Computed values

compound  symmetry  theory  formation energy per atom [eV atom⁻¹]
BaCuSiGe2  I4mm  DFT (r2SCAN)  -0.3